Computed values

InP:S (F-43m, N_S = 3.1×10²⁰ cm⁻³, 1.56% of P sites), periodic array of neutral dopants, at the undoped r2SCAN+rVV10 lattice, no spin-orbit coupling | r2SCAN meta-GGA (remark: not checked against measurements; the sampled k-points may miss some valleys) | electron Fermi energy (EF − Ec) with the donors replaced by host atoms and their electrons compensated by jellium: 0.819 eV
InGaZnO4 (R3m) with H on 2.78% of the O sites (1.4×10²¹ cm⁻³), crystal with Ga and Zn in separate layers, periodic array of neutral dopants, site beside 1 Ga and 3 Zn, at the undoped r2SCAN lattice, site symmetry m, no spin-orbit coupling | HSE06 on r2SCAN geometries (remark: not checked against measurements) | EF relative to the CB edge (undoped host, rigid bands, equal number of added electrons): 1.329 eV | D(EF) for rigid bands of the pure host at matched electron density: 2e+21 per eV per cm³
β-Ga2O3:Si (C2/m, [Si] = 9.5×10²⁰ cm⁻³, on 2.5% of Ga sites), periodic array of neutral dopants, site beside 4 O, at the undoped r2SCAN lattice, no spin-orbit coupling | r2SCAN meta-GGA (remark: not checked against measurements) | electron Fermi energy (EF − Ec) with the donors replaced by host atoms and their electrons compensated by jellium: 1.046 eV
crystalline InGaZnO4 (R3m) at a substitutional Ge doping level of 3.1×10²¹/cm³ (Zn-site fraction 25%), crystal with Ga and Zn in separate layers, periodic array of neutral dopants, at the undoped r2SCAN lattice, no spin-orbit coupling | LAK on r2SCAN geometries (remark: not checked against measurements) | EF relative to the CB edge (undoped host, rigid bands, equal number of added electrons): 2.663 eV | D(EF) for rigid bands of the pure host at matched electron density: 5.5e+21 per eV per cm³
InGaZnO4:Ge (R3m) at a doping concentration of 7.7×10²⁰ cm⁻³ (6.25% of Zn replaced), crystal with Ga and Zn in separate layers, periodic array of neutral dopants, at the undoped r2SCAN lattice, no spin-orbit coupling | LAK on r2SCAN geometries (remark: not checked against measurements) | electron Fermi energy (EF − Ec) with the donors replaced by host atoms and their electrons compensated by jellium: 1.390 eV
3C-SiC (space group F-43m) doped with 3.0×10²¹ cm⁻³ P occupying 6.25% of the Si sites, periodic array of neutral dopants, at the undoped r2SCAN lattice, no spin-orbit coupling | TASK on r2SCAN geometries (remark: not checked against measurements) | penetration of the Fermi level into the conduction band: 1.005 eV
crystalline InGaZnO4 (R3m) at a substitutional Nb doping level of 3.1×10²¹/cm³ (Zn-site fraction 25%), crystal with Ga and Zn in separate layers, periodic array of neutral dopants, at the undoped r2SCAN lattice, no spin-orbit coupling | HSE06 on r2SCAN geometries (remark: not checked against measurements) | electron Fermi energy (EF − Ec) with the donors replaced by host atoms and their electrons compensated by jellium: 2.116 eV
InGaZnO4:Sn (R3m) at a doping concentration of 7.7×10²⁰ cm⁻³ (6.25% of In replaced), crystal with Ga and Zn in separate layers, periodic array of neutral dopants, at the undoped r2SCAN lattice, no spin-orbit coupling | LAK on r2SCAN geometries (remark: not checked against measurements) | electron Fermi energy (EF − Ec) with the donors replaced by host atoms and their electrons compensated by jellium: 0.973 eV
Si3Ge (P-4m2) doped with 2.5×10²⁰ cm⁻³ phosphorus (0.694% of the Si sites), ordered alloy, periodic array of neutral dopants, site beside 4 Si, at the undoped r2SCAN lattice, site symmetry -42m, no spin-orbit coupling | r2SCAN meta-GGA (remark: not checked against measurements; another form is close in energy, and other methods may prefer it) | EF relative to the CB edge (undoped host, rigid bands, equal number of added electrons): 0.253 eV | D(EF) for rigid bands of the pure host at matched electron density: 2.5e+21 per eV per cm³
As-doped 3C-SiC (F-43m, 7.6×10²⁰ cm⁻³, 1.56% of C sites substituted), periodic array of neutral dopants, at the undoped r2SCAN lattice, no spin-orbit coupling | HSE06 on r2SCAN geometries (remark: not checked against measurements) | EF relative to the CB edge (undoped host, rigid bands, equal number of added electrons): 0.431 eV | D(EF) for rigid bands of the pure host at matched electron density: 2.8e+21 per eV per cm³
InGaZnO4 (R3m) with Zr on 6.25% of the Ga sites (7.7×10²⁰ cm⁻³), crystal with Ga and Zn in separate layers, periodic array of neutral dopants, at the undoped r2SCAN lattice, no spin-orbit coupling | TASK on r2SCAN geometries (remark: not checked against measurements) | EF relative to the CB edge (undoped host, rigid bands, equal number of added electrons): 0.918 eV | D(EF) for rigid bands of the pure host at matched electron density: 1.5e+21 per eV per cm³
SiGe (F-43m) with Sb on 0.926% of the Si sites (2.2×10²⁰ cm⁻³), ordered alloy, periodic array of neutral dopants, at the undoped r2SCAN lattice, no spin-orbit coupling | r2SCAN meta-GGA (remark: not checked against measurements) | electron Fermi energy (EF − Ec) with the donors replaced by host atoms and their electrons compensated by jellium: 0.105 eV
InP (F-43m) with Ge on 3.7% of the In sites (7.3×10²⁰ cm⁻³), periodic array of neutral dopants, at the undoped r2SCAN+rVV10 lattice, no spin-orbit coupling | HSE06 on r2SCAN geometries (remark: not checked against measurements) | EF relative to the CB edge (undoped host, rigid bands, equal number of added electrons): 1.006 eV | D(EF) for rigid bands of the pure host at matched electron density: 4.7e+21 per eV per cm³
crystalline InGaZnO4 (R3m) at a substitutional Zr doping level of 3.1×10²¹/cm³ (Zn-site fraction 25%), crystal with Ga and Zn in separate layers, periodic array of neutral dopants, at the undoped r2SCAN lattice, no spin-orbit coupling | TASK on r2SCAN geometries (remark: not checked against measurements) | EF relative to the CB edge (undoped host, rigid bands, equal number of added electrons): 2.621 eV | D(EF) for rigid bands of the pure host at matched electron density: 5.4e+21 per eV per cm³
SiGe (F-43m) with Bi on 0.926% of the Ge sites (2.2×10²⁰ cm⁻³), ordered alloy, periodic array of neutral dopants, at the undoped r2SCAN lattice, no spin-orbit coupling | LAK on r2SCAN geometries (remark: not checked against measurements) | EF relative to the CB edge (undoped host, rigid bands, equal number of added electrons): 0.103 eV | D(EF) for rigid bands of the pure host at matched electron density: 3.3e+21 per eV per cm³
InP:S (F-43m, N_S = 6.1×10²⁰ cm⁻³, 3.12% of P sites), periodic array of neutral dopants, at the undoped r2SCAN+rVV10 lattice, no spin-orbit coupling | r2SCAN meta-GGA (remark: not checked against measurements; the sampled k-points may miss some valleys) | electron Fermi energy (EF − Ec) with the donors replaced by host atoms and their electrons compensated by jellium: 0.919 eV
SiGe (F-43m) at 6.25% P occupancy of the Si site (1.5×10²¹ P atoms per cm³), ordered alloy, periodic array of neutral dopants, at the undoped r2SCAN lattice, no spin-orbit coupling | HSE06 on r2SCAN geometries (remark: not checked against measurements; the sampled k-points may miss some valleys) | penetration of the Fermi level into the conduction band: 0.353 eV
InP:Se (F-43m, N_Se = 7.3×10²⁰ cm⁻³, 3.7% of P sites), periodic array of neutral dopants, at the undoped r2SCAN+rVV10 lattice, no spin-orbit coupling | LAK on r2SCAN geometries (remark: not checked against measurements) | EF relative to the CB edge (undoped host, rigid bands, equal number of added electrons): 0.840 eV | D(EF) for rigid bands of the pure host at matched electron density: 5.9e+21 per eV per cm³
GaN (P63mc) with Si on 2.78% of the Ga sites (1.2×10²¹ cm⁻³), periodic array of neutral dopants, at the undoped r2SCAN lattice, no spin-orbit coupling | TASK on r2SCAN geometries (remark: not checked against measurements) | EF relative to the CB edge (undoped host, rigid bands, equal number of added electrons): 1.325 eV | D(EF) for rigid bands of the pure host at matched electron density: 2e+21 per eV per cm³
GaAs (F-43m) with Se on 3.12% of the As sites (6.9×10²⁰ cm⁻³), periodic array of neutral dopants, at the undoped r2SCAN lattice, no spin-orbit coupling | HSE06 on r2SCAN geometries (remark: not checked against measurements; the sampled k-points may miss some valleys) | penetration of the Fermi level into the conduction band: 0.748 eV
InP (F-43m) with Se on 6.25% of the P sites (1.2×10²¹ cm⁻³), periodic array of neutral dopants, at the undoped r2SCAN+rVV10 lattice, no spin-orbit coupling | TASK on r2SCAN geometries (remark: not checked against measurements; the sampled k-points may miss some valleys) | penetration of the Fermi level into the conduction band: 0.871 eV
antimony-doped silicon (Fd-3m) with a substitutional dopant concentration of 9.2×10²⁰ cm⁻³ (1.85 at.%), periodic array of neutral dopants, at the undoped r2SCAN lattice, no spin-orbit coupling | r2SCAN meta-GGA (remark: not checked against measurements) | electron Fermi energy (EF − Ec) with the donors replaced by host atoms and their electrons compensated by jellium: 0.260 eV
Si3Ge (P-4m2) with Sb on 2.08% of the Si sites (7.5×10²⁰ cm⁻³), ordered alloy, periodic array of neutral dopants, site beside 2 Si and 2 Ge, at the undoped r2SCAN lattice, site symmetry mm2, no spin-orbit coupling | TASK on r2SCAN geometries (remark: not checked against measurements; another form is close in energy, and other methods may prefer it; the sampled k-points may miss some valleys) | electron Fermi energy (EF − Ec) with the donors replaced by host atoms and their electrons compensated by jellium: 0.466 eV
InAs:Sn (F-43m, N_Sn = 6.6×10²⁰ cm⁻³, 3.7% of In sites), periodic array of neutral dopants, at the undoped r2SCAN+rVV10 lattice, no spin-orbit coupling | LAK on r2SCAN geometries (remark: not checked against measurements) | EF relative to the CB edge (undoped host, rigid bands, equal number of added electrons): 1.214 eV | D(EF) for rigid bands of the pure host at matched electron density: 3.6e+21 per eV per cm³
ZnO (P63mc) with B on 6.25% of the Zn sites (2.6×10²¹ cm⁻³), periodic array of neutral dopants, at the undoped r2SCAN lattice, no spin-orbit coupling | TASK on r2SCAN geometries (remark: not checked against measurements) | EF relative to the CB edge (undoped host, rigid bands, equal number of added electrons): 1.711 eV | D(EF) for rigid bands of the pure host at matched electron density: 3.2e+21 per eV per cm³
SnO2 (P42/mnm) with Mo on 6.25% of the Sn sites (1.7×10²¹ cm⁻³), periodic array of neutral dopants, at the undoped r2SCAN lattice, no spin-orbit coupling | r2SCAN meta-GGA (remark: not checked against measurements; dopant states pin the Fermi level, so the carrier count is an estimate) | EF relative to the CB edge (undoped host, rigid bands, equal number of added electrons): 0.218 eV | D(EF) for rigid bands of the pure host at matched electron density: 3.8e+20 per eV per cm³
heavily Se-doped GaN (P6₃mc) at a doping level of 9.2×10²⁰ cm⁻³ (2.08% of N replaced), periodic array of neutral dopants, at the undoped r2SCAN lattice, no spin-orbit coupling | TASK on r2SCAN geometries (remark: not checked against measurements) | EF relative to the CB edge (undoped host, rigid bands, equal number of added electrons): 1.155 eV | D(EF) for rigid bands of the pure host at matched electron density: 1.6e+21 per eV per cm³
crystalline InGaZnO4 (R3m) at a substitutional Ge doping level of 3.1×10²¹/cm³ (Ga-site fraction 25%), crystal with Ga and Zn in separate layers, periodic array of neutral dopants, at the undoped r2SCAN lattice, no spin-orbit coupling | LAK on r2SCAN geometries (remark: not checked against measurements) | electron Fermi energy (EF − Ec) with the donors replaced by host atoms and their electrons compensated by jellium: 1.961 eV
Ge (Fd-3m) with Bi on 1.56% of the Ge sites (6.8×10²⁰ cm⁻³), periodic array of neutral dopants, at the undoped r2SCAN lattice, no spin-orbit coupling, conduction band edge taken at L | LAK on r2SCAN geometries (remark: not checked against measurements; the sampled k-points may miss some valleys) | penetration of the Fermi level into the conduction band: 0.360 eV
GaAs:S (F-43m, N_S = 6.9×10²⁰ cm⁻³, 3.12% of As sites), periodic array of neutral dopants, at the undoped r2SCAN lattice, no spin-orbit coupling | r2SCAN meta-GGA (remark: not checked against measurements; the sampled k-points may miss some valleys) | penetration of the Fermi level into the conduction band: 0.769 eV
SiGe:Bi (F-43m, N_Bi = 3.7×10²⁰ cm⁻³, 1.56% of Ge sites), ordered alloy, periodic array of neutral dopants, at the undoped r2SCAN lattice, no spin-orbit coupling | TASK on r2SCAN geometries (remark: not checked against measurements) | electron Fermi energy (EF − Ec) with the donors replaced by host atoms and their electrons compensated by jellium: 0.148 eV
β-Ga2O3:H (C2/m, [H] = 6.3×10²⁰ cm⁻³, on 1.11% of O sites), periodic array of neutral dopants, site beside 3 Ga (1 of them tetrahedral), at the undoped r2SCAN lattice, site symmetry m, no spin-orbit coupling | LAK on r2SCAN geometries (remark: not checked against measurements; another form is close in energy, and other methods may prefer it) | EF relative to the CB edge (undoped host, rigid bands, equal number of added electrons): 0.820 eV | D(EF) for rigid bands of the pure host at matched electron density: 1.4e+21 per eV per cm³